Calculated properties

| formula | space group | method | ħω_p [eV] | Fermi velocity vF (rms) [×10⁵ m/s] | figure of merit ρ0λ [×10⁻¹⁶ Ω m²] | min. plasma freq. [eV] | maximum plasma energy ħω_p [eV] | product of resistivity and electron mean free path along the most favourable axis [×10⁻¹⁶ Ω m²] |
|---|---|---|---|---|---|---|---|---|
| La2Co2Zn2C | C2/m | r²SCAN | 2.13 | 2.51 | 29.1 | 1.63 | 2.78 | 18.1 |
| intermetallic Zr3TiGa2 | Cmmm | r²SCAN | 2.28 | 2.43 | 24.5 | 1.89 | 2.62 | 18.7 |
| Fr3Te2Se2 | P-1 | r2SCAN+rVV10 | 2.03 | 3.23 | 55.1 | 0.38 | 3.46 | 20.5 |
| nickel manganese rhodium oxide (Ni2MnRhO6) | R3 | r2SCAN+U | 1.19 | 1.09 | 41.0 | 1.10 | 1.35 | 33.7 |
| Ti8C4O3 | C2/m | r²SCAN | 2.94 | 2.87 | 17.8 | 2.50 | 3.23 | 15.2 |
| SrIn2Ga2 | I4/mmm | r²SCAN | 4.38 | 9.26 | 25.5 | 3.00 | 4.93 | 20.9 |
| intermetallic Ti4TaNi5Sn5 | R3m | r²SCAN | 1.82 | 2.72 | 40.9 | 1.29 | 2.03 | 33.0 |
| intermetallic Sc6CuZn3 | P21/m | r²SCAN | 1.59 | 1.51 | 32.6 | 1.47 | 1.67 | 30.3 |